First-principles data

r2SCAN+rVV10 run on amorphous SiO2 surface with 4.1 OH groups per nm², band of the symmetric C-H stretch of CH3 bonded to Si (2 modes per cell) at the reacting site after the step O-H* + SiMe3(NEt2) → O-SiMe2(NEt2)* + CH4, 1.5 nm² surface cell (remark: one small patch, and a learned potential made the glass; the product may have lower forms) finished: d_avg of the bonds involved in the stretching mode = 1.094 Å, longitudinal Cartesian force constant between the bonded atoms = 30.1 eV/Å²
r2SCAN-D4//ωB97X-D3(BJ) run on gaseous TaOI, name: iodooxotantalum (remark: not checked against measurements; a ground state's spin is unsure; lacks much of the ion's spin-orbit lowering) finished: electron affinity E(optimized neutral) − E(optimized anion) = 1.83 eV
r2SCAN ΔSCF run on amorphous 1:2:1 indium-gallium-zinc oxide, hydroxyl's O at an O vacancy holding two H (charge +2) (remark: a learned potential made the glass; some sites include a lasting rearrangement of the glass) finished: 1σ of the O 1s CLS (N = 8 sites) = 0.42 eV
optB88-vdW//rev-vdW-DF2 run on cyclo[CH(SiI3)CHCHCHCH](a) → Cp(a) + SiI3(a) step on a Mo5Si3(110) slab with Si termination (remark: the same calculation in rev-vdW-DF2 missed its lab check; the barrier may be far too high, as the path may not begin at the reactant's lowest pose; DFT didn't follow the whole path) finished: transition-state energy relative to the adsorbed reactant = 0.79 eV, Ea,app (from the gas-phase reactant) = -1.11 eV
HSE run on h-BN [P63/mmc], Mg on B's site next to a vacancy of N, at the measured lattice, charge +1, spin 1/2, about Cs symmetry, nucleus: B with 3 N at 1.42 to 1.47 Å, 1.42 Å from the atom with the most spin, mean of 2 alike (remark: in a test radical the isotropic part was over 25% off the all-electron value) finished: smallest-magnitude principal value of the ¹¹B hyperfine tensor = -1.67 MHz, principal ¹¹B hyperfine coupling constant with the second-largest absolute value = -3.98 MHz, largest-magnitude principal value of the ¹¹B hyperfine tensor = 11.2 MHz, core polarisation term of the ¹¹B isotropic HFCC = -0.71 MHz
optB88-vdW//rev-vdW-DF2 run on Cl-transfer step from adsorbed CH3Cl to the Cu(111) surface, CH3Cl* → CH3* + Cl* (remark: not checked against measurements) finished: energy change of the surface reaction, each species adsorbed on its own = -0.73 eV
binary-encounter-Bethe (BEB) theory on G0W0 levels//ωB97X-D3(BJ) run on gaseous TaO(NH2)3, name: triamidooxotantalum (remark: not checked against measurements) finished: electron collisional ionisation rate coefficient in a Maxwellian plasma with kT_e = 2 eV = 4.3e-16 m³/s, electron collisional ionisation rate coefficient in a Maxwellian plasma with kT_e = 3 eV = 3.4e-15 m³/s, electron collisional ionisation rate coefficient in a Maxwellian plasma with kT_e = 5 eV = 2.1e-14 m³/s, electron collisional ionisation rate coefficient in a Maxwellian plasma with kT_e = 10 eV = 1.1e-13 m³/s
GGA-PBEsol run on O/W(110) (2×1), 0.5 ML in threefold hollow sites, band of the rock of CH3 bonded to N (the 2nd highest in wavenumber of 3 such; one mode per cell) at the reacting site after the step SiMe3(NMe2) → SiMe3* + NMe2*, 1.1 nm² surface cell (remark: such values missed their lab check in r2SCAN+rVV10; the product may have lower forms) finished: ω_harm = 1112 cm-1
r²SCAN run on amorphous In-Zn-O with In:Zn = 1:3, Zn atom (bonded to 3 O; to 4 O without the defect; 3.53 Å from the defect) at interstitial H (charge -1; as H on metal; nearest metals Zn at 1.6 Å, Zn at 1.7 Å, Zn at 2.8 Å, Zn at 3.1 Å and Zn at 3.2 Å) (remark: such values missed their lab check; a learned potential made the glass; usually not the lowest form at this charge; includes a lasting rearrangement of the glass) finished: QCC C_Q for Zn-67 = 55.4 MHz, asymmetry parameter of the nuclear quadrupole interaction = 0.28
HSE06 ΔSCF run on pseudomorphic Si0.5Ge0.5 on Si(001), Ge atom (bonded to 2 Ge at 2.46 Å and 1 Si at 2.46 Å; 2.1 Å from the defect's centre; 4.7 Å into the Si0.5Ge0.5 from the interface) at a Si vacancy (charge -2; 3.5 Å into the Si0.5Ge0.5 from the interface) in a stack (remark: atoms' shifts narrowly missed their lab check; one small model of the interface) finished: EB(Ge 2p) − ⟨EB⟩(Ge 2p inside defect-free Si0.5Ge0.5) = -0.95 eV
ωB97M-V//ωB97X-D3(BJ) (ωB97X-V for some structures) run on the gas-phase oxidative addition Ru(PhEt) + HF → RuH(PhEt)F, PhEt: ethylbenzene finished: Eckart tunnelling factor for the highest-energy transition state of the triplet pathway at 100 °C = 2.1, Eckart tunnelling factor for the highest-energy transition state of the triplet pathway at 200 °C = 1.5, Eckart tunnelling factor for the highest-energy transition state of the triplet pathway at 300 °C = 1.3, Eckart tunnelling factor for the highest-energy transition state of the triplet pathway at 400 °C = 1.2
HISS + transition-state theory with a kT/h prefactor run on arsenic dangling bond with two Ga and one In back-bond neighbors near the interface between Al2O3 and In0.5Ga0.5As(110), 1.1 Å into the In0.5Ga0.5As from interface 2, the lower (110) face of In0.5Ga0.5As against Al2O3, total charge -1, reaction: As-H + H in a bond of the channel → bare As + H2 (remark: one path at one site in one model; the bonds that change differ from those named; the reactants have a lower arrangement; not checked against measurements) finished: log10 of the zero-point-energy-corrected forward reaction frequency in Hz (s⁻¹) at 125 °C = 4.7, log10 of the zero-point-energy-corrected forward reaction frequency in Hz (s⁻¹) at 400 °C = 8.3
ωB97M-V/SMD//B3LYP-D4 run on aqueous cleavage of the Si-O bond of Si(CH3)2-O in the ring Si(CH3)2O(SiH2O)3 (a cluster model of a low-k organosilicate) by F⁻, extra explicit waters: 3, etchant: 1 M, mechanism: associative (remark: this method missed its lab check) finished: Gibbs free energy of the reactant complex relative to the separated reactants at 25 °C = 41.8 kJ/mol, Gibbs energy of activation Δ‡G for TS1 measured from the isolated reactants (formation of the Si-F bond, 25 °C) = 62.2 kJ/mol, ΔG of the adduct intermediate with respect to the separate reactants at 25 °C = 58.7 kJ/mol, free energy of the second transition state (Si–O bond breaking) relative to the isolated reactants at 25 °C = 78.4 kJ/mol, ΔGPC relative to isolated reactants (T = 25 °C) = 55.5 kJ/mol
HSE06 ΔSCF on r2SCAN+rVV10 geometries run on bare Ge(100) in the p(2×2) buckled-dimer reconstruction, Al atom (bonded to 3 C, and to Ge of the surface) of intact adsorbed AlEt3, surface coverage 0.78 nm⁻² (remark: its lab check passed, but had no case like this; its calibration, in a metal, may not carry over; at best metastable, as a reacted form is lower) finished: EB(Al 2p3/2) (adsorbate-free surface E_vac = 0, calibrated to one experimental line) = 76.23 eV
r2SCAN+rVV10 run on amorphous InGaZnO4 surface with 6.9 OH groups per nm², band of the rock of CH3 bonded to C (mixed with the twist of CH2 bonded to C and Zn; the lower in wavenumber of 2 such; 2 modes per cell) at the reacting site after the step O-H* + ZnEt2 → O-ZnEt* + C2H6, 1.2 nm² surface cell (remark: not checked against measurements; one small patch, and a learned potential made the glass; noisy force constants; the product may have lower forms) finished: integrated IR absorption intensity per cell, polarised along the surface normal = 0.8 km/mol
r2SCAN+rVV10//rev-vdW-DF2 run on Al(CH3CH(CH2)CH3) adsorbed on Al-terminated Ni2Al3(10-11) (remark: the same calculation in rev-vdW-DF2 missed its lab check) finished: E_form (ref. Al(s), CH4(g), H2(g)) = 2.01 eV
r²SCAN run on Hf-doped MgZnO2 (Pmc2₁) with 3.12% of the Mg sites replaced by Hf (6.6×10²⁰ cm⁻³), ordered alloy, periodic dopants in charge state q = 0, undoped lattice parameters from r2SCAN (remark: not checked against measurements) finished: mean linear eigenstrain of the cell = 0.356 %, relaxed-cell strain along a = 0.459 %, free-cell lattice strain along b = 0.358 %, eigenstrain along the c axis = 0.250 %, relative change in lattice parameter per unit dopant concentration = 5.38 Å³, computed change in Eg due only to the lattice strain from the dopants = -0.030 eV
r2SCAN on HSE06 geometries run on HfO2 [Pca21], Si on Hf's site next to Zr on Hf's site, charge -1, spin 1/2, about C1 symmetry, nucleus: Zr with 7 O at 2.06 to 2.26 Å, part of the defect, 3.26 Å from the atom with the most spin (remark: the isotropic part is numerically unsure by about 3 MHz; the electron may be partly the host's own; the isotropic part lacks core polarization; in a test radical the isotropic part was over 25% off the all-electron value) finished: isotropic ⁹¹Zr HFCC = 2.15 MHz
HSE run on zincite (zinc oxide), N_O-Ga_Zn complex, ground-state structure at each charge state q (remark: not checked against measurements) finished: ΔE^f (q = 0, hydrostatic, ΔV/V0 = -1.5%) = -6 meV, ΔE^f (q = 0, hydrostatic, ΔV/V0 = +1.5%) = 6 meV, change in defect formation energy at -2% biaxial strain in the (001) plane for charge state 0 = -6 meV, change in defect formation energy at +2% biaxial strain in the (001) plane for charge state 0 = 18 meV, formation energy at -1% strain under [100] uniaxial stress relative to the unstrained crystal, charge state 0, energetically most favourable orientation = -2 meV, formation energy at +1% strain under [100] uniaxial stress relative to the unstrained crystal, charge state 0, energetically most favourable orientation = 2 meV
r2SCAN+rVV10//rev-vdW-DF2 run on decomposition of surface-bound Al(CH2CHCH2)(C2H5)2 to surface-bound Al(C2H5)2 and CH2CHCH2 on aluminum-terminated NiAl(100) (remark: the same calculation in rev-vdW-DF2 missed its lab check; the top lies below the separated reactants or products) finished: transition-state energy relative to the adsorbed reactant = -0.02 eV, Ea,app (from the gas-phase reactant) = -2.94 eV
r²SCAN run on amorphous 1:1:2 indium-gallium-zinc oxide, O atom (neighbours Ga at 1.87 Å (which has 3 O), Ga at 1.88 Å (4 O), In at 2.08 Å (4 O); 3.0 Å from the defect) at an O vacancy holding one H (charge 0; as H on metal; the missing O was bonded to 2 Ga and 1 Zn; nearest metals Ga at 1.5 Å, Zn at 2.0 Å, In at 3.0 Å, Zn at 3.2 Å and Zn at 3.3 Å) (remark: a learned potential made the glass; this form is never the stable one in HSE06) finished: s-channel spin population in the atom's projector augmented-wave sphere = 0.009 electrons, l = 1 projected spin population in the atom's PAW augmentation sphere = 0.044 electrons
r2SCAN ΔSCF on HSE06 geometries run on all-amorphous Hf0.5Zr0.5O2-on-SiO2 stack, O atom (bonded to 1 H at 0.97 Å, 1 Si at 1.70 Å and 1 Hf at 2.21 Å; bonded to the added H; 0.9 Å into the amorphous SiO2 from the interface) at interstitial H (charge +1; 1.7 Å into the amorphous SiO2 from the interface) in a stack (remark: atoms' shifts narrowly missed their lab check; one small model of the interface) finished: O 1s core-level shift relative to the same atom in the defect-free structure = 3.34 eV
BEEF-vdW on rescaled rev-vdW-DF2 geometries run on Cl adatom on the mixed Si/Ti-terminated Ti5Si3(0001) surface, 2.1 Cl/nm², most stable site (remark: the same calculation in rev-vdW-DF2 missed its lab check on pure metals) finished: energy of HCl(g) → adsorbed Cl + ½ H2(g), negative if exothermic = -2.61 eV
HSE06 on r2SCAN geometries run on amorphous In-Zn-O with In:Zn = 5:1, O atom (bonded to 3 In and 1 Zn; 2.52 Å from the defect) at interstitial H (charge -1; as H on metal; nearest metals In at 1.8 Å, In at 1.9 Å, In at 2.1 Å, Zn at 3.1 Å and In at 3.4 Å) (remark: such values missed their lab check; a learned potential made the glass; the structure isn't a minimum in HSE06; usually not the lowest form at this charge) finished: ¹⁷O QCC (C_Q) = 1.77 MHz
PBEsol on HSE06 geometries run on alpha-alumina, point defect Na_Al, charge 0, spin 1, about C1 symmetry, nucleus: O with 4 Al at 1.87 to 2.04 Å, 2.17 Å from the atom with the most spin finished: isotropic part of the ¹⁷O hyperfine tensor = -17.6 MHz, ¹⁷O anisotropic hfi parameter (A∥ − a)/2 = -21.8 MHz, ¹⁷O nuclear quadrupole coupling e²Qq/h = -4.42 MHz, integrated spin magnetization in the atom's Voronoi volume = 0.271 electrons
RPBE + harmonic transition-state theory on rescaled rev-vdW-DF2 geometries and vibrations run on outward O diffusion at RuAl(110) (Al/Ru termination), 4 O adatoms per cell (5.3 nm⁻²), the most weakly bound one resurfacing from its preferred site at most 2.15 Å deep to its preferred surface site while the rest remain adsorbed (remark: not checked against measurements) finished: decimal logarithm of the rate constant k in reciprocal seconds at 200 °C = 13.0, decimal logarithm of the rate constant k in reciprocal seconds at 300 °C = 13.1, decimal logarithm of the rate constant k in reciprocal seconds at 400 °C = 13.1
all-electron r2SCAN ΔSCF on r2SCAN+rVV10 geometries run on gaseous ethyldimethylamine (NEtMe2), C atom (bonded to 3 H and C), isolated-molecule calculation finished: C 1s core-level shift with respect to C bound to 4 H atoms in gaseous CH4 = -0.34 eV
r²SCAN run on cubic ZnS:Br (F-43m) with Br_S on 1.56% of S sites, 4.0×10²⁰ cm⁻³, neutral dopants in a periodic supercell, undoped r2SCAN lattice parameters, without SOC (remark: not checked against measurements) finished: free-electron count per dopant = 1
r²SCAN run on Mn at a Σ = 7 (321)[-111] symmetric tilt boundary in BCC Mo, solute at the most compressed Mo site of the GB, 1 atom per 0.93 nm² (remark: this method missed its lab check) finished: energy of the segregated solute minus that of the solute on a substitutional site in bulk Mo = -0.54 eV
BEEF-vdW on rescaled rev-vdW-DF2 geometries run on outward diffusion of boron at the Si/Ti-terminated C54-TiSi2(131) surface, axes chosen so that a < b < c, 1.4 boron atoms per square nanometre, from its most stable site down to 2.15 Å below to its most stable site on the surface (remark: not checked against measurements; the saddle leads to a state with a displaced host atom) finished: overall activation energy (no ZPE) = 0.78 eV
RPBE on r2SCAN geometries run on Ti2AlC [P63/mmc], Ge migration by the vacancy mechanism, on Al's site, paired with a vacancy of Al (remark: the same calculation in r2SCAN missed its lab check) finished: Q at fixed vacancy concentration = 0.73 eV
B2GP-PLYP-D3(BJ)//ωB97X-D3(BJ) run on gaseous MgCl(NiPr2), name: chloro(diisopropylamido)magnesium (remark: not checked against measurements) finished: vertical ionization potential = 7.56 eV, adiabatic ionisation energy = 7.30 eV, electron affinity E(optimized neutral) − E(optimized anion) = 0.50 eV, vertical electron detachment energy of the anion = 1.46 eV